DFT (PBEsol) gives the (110) surface of Ta2VC3 in I4/mmm (8.7 Å film) (remark: doubtful: the k-mesh, or the interpolation on it, may be too coarse) an electronic density of states near the Fermi level (within about 0.2 eV) of 0.469 states/eV per atom. DFT (PBEsol) gives a (110) slab of L10 NiFe in P4/mmm, #123 (film thickness 14.0 Å) an electronic density of states near the Fermi level (within about 0.2 eV) of 0.801 states/eV per atom, a spin polarization near the Fermi level of -53.09 % and a largest local magnetic moment (spin contribution) of 2.909 Bohr magnetons. r2SCAN meta-GGA gives a (11-20) slab of hcp rhenium in P6<sub>3</sub>/mmc, #194 (film thickness 6.9 Å) an electronic density of states near the Fermi level (within about 0.2 eV) of 0.854 states/eV per atom. DFT-LDA predicts that a (10-10) slab of Hf<sub>2</sub>CN in R-3m, #166 (film thickness 3.7 Å) has an electronic density of states near the Fermi level (within about 0.2 eV) of 0.645 states/eV per atom. r2SCAN meta-GGA gives a (110) slab of indium in Im-3m, #229 (film thickness 10.5 Å) (remark: doubtful) an electronic density of states near the Fermi level (within about 0.2 eV) of 0.496 states/eV per atom. DFT-LDA predicts that a (110) slab of CoAl<sub>7</sub> in P2/m, #10 (film thickness 7.2 Å) (remark: doubtful) has an electronic density of states near the Fermi level (within about 0.2 eV) of 0.571 states/eV per atom. optB88-vdW gives a (111) slab of Pt<sub>3</sub>Hg in Pm-3m, #221 (film thickness 9.2 Å) an electronic density of states near the Fermi level (within about 0.2 eV) of 1.073 states/eV per atom. DFT (PBE) predicts that a (110) slab of Mo<sub>2</sub>Cr in I4/mmm, #139 (film thickness 4.3 Å) (remark: doubtful) has an electronic density of states near the Fermi level (within about 0.2 eV) of 1.128 states/eV per atom. DFT (PBEsol) predicts that a (110) slab of TiAgAl<sub>2</sub> in P4/mmm, #123 (film thickness 10.2 Å) has an electronic density of states near the Fermi level (within about 0.2 eV) of 0.652 states/eV per atom. DFT (PBE) gives the (10-10) surface of Ti2CN in R-3m (3.5 Å film) an electronic density of states near the Fermi level (within about 0.2 eV) of 0.370 states/eV per atom. r2SCAN meta-GGA predicts that a (110) slab of rocksalt indium nitride in Fm-3m, #225 (film thickness 16.5 Å) has an electronic density of states near the Fermi level (within about 0.2 eV) of 0.082 states/eV per atom. r2SCAN meta-GGA gives W2GeSi in P-6m2 an electronic density of states near the Fermi level (within about 0.2 eV) of 0.302 states/eV per atom and an average Fermi velocity of 4.799 10⁵ m/s. RPBE predicts that a (11-20) slab of Al<sub>2</sub>PAs in R-3m, #166 (film thickness 5.5 Å) has an electronic density of states near the Fermi level (within about 0.2 eV) of 0.559 states/eV per atom. PBE+D3(BJ) gives TaSeTe in R3m, #160 an electronic density of states near the Fermi level (within about 0.2 eV) of 0.814 states/eV per atom and an average Fermi velocity of 2.747 10⁵ m/s. DFT (PBE) gives a (110) slab of bcc gold (film thickness 4.7 Å) an electronic density of states near the Fermi level (within about 0.2 eV) of 0.341 states/eV per atom. PBE+D3(BJ) gives a (010) slab of Ba<sub>2</sub>AlSb in Amm2, #38 (film thickness 10.5 Å) an electronic density of states near the Fermi level (within about 0.2 eV) of 0.879 states/eV per atom. DFT-LDA gives C38-type manganese aluminum germanide an electronic density of states near the Fermi level (within about 0.2 eV) of 0.625 states/eV per atom, a spin polarization near the Fermi level of -60.28 % and a largest local magnetic moment (spin contribution) of 1.653 Bohr magnetons. In the lab, it shows an ordered moment of 1.7 μB (Cu2Sb type, for Mn, M(I) site). DFT (PBE) gives the (110) surface of AgNiAl in I4mm (6.4 Å film) an electronic density of states near the Fermi level (within about 0.2 eV) of 0.405 states/eV per atom. WC predicts that a (0001) slab of In<sub>3</sub>Sr in P6<sub>3</sub>/mmc, #194 (film thickness 10.0 Å) (remark: doubtful) has an electronic density of states near the Fermi level (within about 0.2 eV) of 0.529 states/eV per atom. DFT-LDA gives a (010) slab of PdNiGeSi in P2<sub>1</sub>/m, #11 (film thickness 5.1 Å) (remark: doubtful) an electronic density of states near the Fermi level (within about 0.2 eV) of 0.402 states/eV per atom. DFT (PBEsol) predicts that a (110) slab of Ru<sub>2</sub>Cu<sub>3</sub>Al<sub>5</sub> in C2/m, #12 (film thickness 15.9 Å) has an electronic density of states near the Fermi level (within about 0.2 eV) of 0.404 states/eV per atom. DFT-LDA predicts that a (001) slab of MnP-type nickel germanide (film thickness 8.8 Å) has an electronic density of states near the Fermi level (within about 0.2 eV) of 0.523 states/eV per atom. DFT (PBE) predicts that a (001) film of Cr (about 10 Å thick) (remark: doubtful) has an electronic density of states near the Fermi level (within about 0.2 eV) of 1.307 states/eV per atom. revPBE+D3(BJ) predicts that a (100) slab of Cu<sub>2</sub>ZnPbS<sub>4</sub> in I-4, #82 (film thickness 13.9 Å) has an electronic density of states near the Fermi level (within about 0.2 eV) of 0.663 states/eV per atom. WC gives the (110) surface of Zr2OsCu in P4/mmm (9.2 Å film) an electronic density of states near the Fermi level (within about 0.2 eV) of 0.779 states/eV per atom. DFT (PBE) gives a (10-10) slab of Co<sub>2</sub>NiSi<sub>6</sub> in P-3m1, #164 (film thickness 6.6 Å) an electronic density of states near the Fermi level (within about 0.2 eV) of 0.505 states/eV per atom. DFT (PBE) predicts that tantalum in Im-3m, #229 has an electronic density of states near the Fermi level (within about 0.2 eV) of 1.353 states/eV per atom and an average Fermi velocity of 5.865 10⁵ m/s. DFT-LDA gives a (001) slab of fcc cobalt (film thickness 19.3 Å) an electronic density of states near the Fermi level (within about 0.2 eV) of 1.240 states/eV per atom, a spin polarization near the Fermi level of -66.07 % and a largest local magnetic moment (spin contribution) of 1.773 Bohr magnetons. DFT (PBE) predicts that the (10-10) surface of TaGeC2 in P63mc (5.6 Å film) has an electronic density of states near the Fermi level (within about 0.2 eV) of 0.243 states/eV per atom. RPBE predicts that a (100) slab of Hf<sub>3</sub>TiNb<sub>2</sub>N<sub>6</sub> in C2/m, #12 (film thickness 20.0 Å) has an electronic density of states near the Fermi level (within about 0.2 eV) of 0.358 states/eV per atom. DFT (PBE) predicts that TiTa<sub>3</sub>NbC<sub>5</sub> in Imm2, #44 has an electronic density of states near the Fermi level (within about 0.2 eV) of 0.311 states/eV per atom. r2SCAN meta-GGA predicts that the (100) surface of Y2AlSi2 in Immm (8.1 Å film) (remark: doubtful) has an electronic density of states near the Fermi level (within about 0.2 eV) of 0.554 states/eV per atom.